Simulation summary

When the reaction GeCl2(g) → GeCl2* (addition to dangling bonds; the Ge atom bridges the two sites) at the two atoms of one dimer (bare Ge and bare Ge) on Si(001)-(2×1) with all other surface sites capped by H (2.36 nm² supercell) is calculated with RPBE//r2SCAN+rVV10 (remark: not checked against measurements), the reaction energy relative to the separated reactants is -0.53 eV.

We ran ωB97M-V/SMD//B3LYP-D4 on the aqueous cleavage of the Si-N bond of SiF3-NHSiH3 (a cluster model of silicon nitride) by water (helped by acetic acid) (3 further explicit waters, etchant at 1 mol/L, associative path) (remark: this method missed its lab check; no saddle was found, so a constrained structure stands in for it) and found that its electronic energy of TS1 (Si–O bond formation) relative to the isolated reactants is -29.2 kJ/mol and its relative electronic energy of TS4 (Si–N bond breaking, separated reactants set to zero) is -48.9 kJ/mol.

We ran r2SCAN+rVV10 on Hf0.5Zr0.5O2:Al (6.25 cat%) in the monoclinic P21/c phase with compensating V_O on 1.56% of sites (in-plane lattice fixed to the polar phase's (001) plane at 0% biaxial strain, most stable orientation of this phase, one Hf15Zr15Al2O63 special quasirandom structure) and found that its effective coordination number of aluminum is 5.2, its average length of bonds to Al is 1.926 Å, its effective coordination number of hafnium is 6.6, its average length of bonds to Hf is 2.122 Å, its effective coordination number of zirconium is 6.5 and its average length of bonds to Zr is 2.130 Å.

We ran a collision-limit estimate on ωB97M-V//PBE0-D3(BJ) on the gas-phase reaction Ag(Me-amd) → Ag + Me-amd (Me-amd: N,N'-dimethylacetamidinato) (remark: not checked against measurements) and found that its upper-limit estimate of log10(k∞ / s⁻¹) at T = 200 °C is -5.6, its upper-limit estimate of log10(k∞ / s⁻¹) at T = 300 °C is -1.8 and its upper-limit estimate of log10(k∞ / s⁻¹) at T = 400 °C is 0.9.

We ran rev-vdW-DF2 on the dissociation of adsorbed AlHF2 into adsorbed AlF2 and H on the Al/Ni-terminated NiAl(110) surface and found that its Al-H separation at the saddle point for the dissociating bond is 2.48 Å, its absolute value of the transition-state imaginary frequency, frozen slab is 233 1/cm, its q_Bader(ads) at the TS is -0.18 e and its zero-point energy correction to the forward activation energy is -0.05 eV.

When the fourth transition state in the aqueous cleavage of the Si-N bond of Si(OH)2F-NHSiH3 (a cluster model of silicon nitride) by water (helped by H3PO4) (3 further explicit waters, etchant at 1 mol/L, associative path; at this point: Si-N breaks) is calculated with ωB97M-V/SMD//B3LYP-D4, the Si-N Wiberg bond order (bond to the leaving group) is 0.07, the intrinsic atomic orbital partial charge on the central silicon atom is 1.98 e and the q_IAO(leaving N) is -1.02 e.

When gaseous MoH2Cl2 (name: dichlorodihydridomolybdenum) is calculated with ωB97M-V//ωB97X-D3(BJ) (remark: the singlet is spin-contaminated, so the true gap is probably about twice this), the singlet–triplet splitting ΔEST (singlet minus triplet, no ZPE) is 0.31 eV.

When the gas-phase dissociation Rh(C5Me5)(CO)2 → Rh(C5Me5)(CO) + CO is calculated with r2SCAN-D4//ωB97X-D3(BJ) (remark: not checked against measurements; a ground state's spin is unsure), the bond dissociation energy at 0 K is 2.56 eV.

We ran ωB97M-V/SMD//B3LYP-D4 with no outer waters on [Ta(C4H5NO4)(OH)3](aq) (distorted octahedral, singlet, ligand bound by 1 amine N and 2 carboxyl O; ligand, in any protonation state: L-aspartate) and found that its lowest Wiberg bond index (WBI) among the Ta–carboxyl O bonds is 0.51, its maximum Ta–O(carboxyl) Wiberg bond index (WBI) is 0.57, its Ta–N(amine) Wiberg bond index is 0.38, its minimum Ta–OH Wiberg bond order is 0.96 and its max Wiberg BO for Ta–hydroxo bonds is 1.01.

When an O atom (bonded to 1 In and 3 Zn; 3.60 Å from the defect) at an O vacancy (charge +2; the missing O was bonded to 2 In and 2 Zn; nearest metals Zn at 2.3 Å, Zn at 3.1 Å, In at 3.1 Å and In at 3.2 Å) in amorphous InGaZnO4 with a low mass density of 5.24 g cm⁻³ is calculated with DFT (r2SCAN) (remark: such values missed their lab check; a learned potential made the glass), the ¹⁷O NMR quadrupolar coupling parameter C_Q is -4.67 MHz and the quadrupolar asymmetry parameter ηQ is 0.69.

When wurtzite-structure GaN containing 16.7 at.% zinc and 16.7 at.% zirconium relative to total cations (zero external stress, single Ga32Zn8Zr8N48 SQS cell, concerted ferroelectric switching via layered hexagonal geometry) is calculated with DFT (LDA) (remark: the same calculation in r2SCAN+rVV10 missed its lab check; real films switch at far lower fields), the intrinsic coercive field from max. dE/dP along the path, forward switching is 23.6 MV/cm and the intrinsic Ec from the steepest slope of the path (backward) is 24.7 MV/cm.

When Co incorporated on the Si sublattice in 4H-silicon carbide (4H, Si(h) site, charge state -2, 3 unpaired electrons) is calculated with DFT-PBEsol (remark: from a small supercell, whose images affect the defect strongly), the on-site IFC of Co (softest axis) is 13.9 eV/Å², the middle eigenvalue of the on-site force-constant matrix of Co is 13.9 eV/Å² and the on-site spring constant k_max of cobalt in the direction of greatest stiffness is 14.0 eV/Å².